First-principles data

r²SCAN+rVV10 predicts that a free-standing (111) slab of polar orthorhombic (Pca21) HfO2 with 5 cation layers (polar c axis, coverage of 5 H2O per 45 Å² on each face) (remark: not checked against measurements; some molecules are loosely bound and turn easily; sensitive to the arrangement of H) has a vacuum-level shift on going from the negatively to the positively polarised face of -3.21 eV and an ionization potential change ΔI compared with the bare slab (bulk valence band top to vacuum level, both faces averaged) of -0.67 eV.
r²SCAN on r²SCAN+rVV10 geometries gives a free-standing (011) slab of polar orthorhombic (Pca21) Hf0.5Zr0.5O2 with 8 cation layers (polarized along c, alternating planes of hafnium and zirconium, 3 oxygen per 37 Å² of each face exchanged one-to-one for NH) (remark: not checked against measurements; it may have no barrier to the lower form; sensitive to the arrangement of H; only metastable) a vacuum-level shift on going from the negatively to the positively polarised face of -0.76 eV.
LDA on r²SCAN+rVV10 geometries predicts that a free-standing (011) slab of polar orthorhombic (Pca21) ZrO2 with 8 cation layers (polar c axis, coverage of 1 HCl per 38 Å² on each face) (remark: not checked against measurements; it may have no barrier to the lower form; sensitive to the arrangement of H; only metastable) has a vacuum-level shift on going from the negatively to the positively polarised face of -1.68 eV.